Mg2In5Bi (space group Pbam), (100) surface, 6.8 Å film by r2SCAN (remark: doubtful: the cells may differ in a second way, such as a distortion that only some of them made, so their differences needn't come from the stated change) → surface energy γ 0.29 J m⁻²
Ir4Rh5(100) slab (space group I4/mmm, no. 139), thickness t = 8.1 Å by r2SCAN → surface energy γ 2.80 J m⁻²